{"formula": "Gd3NTe3", "sg": "Cmce", "xc": "r2SCAN+rVV10", "elastic shear modulus [GPa]": 20, "E [GPa]": 55}
{"formula": "KYMgGe2Se6", "sg": "P312", "xc": "r2SCAN+rVV10", "elastic shear modulus [GPa]": 13, "E [GPa]": 33}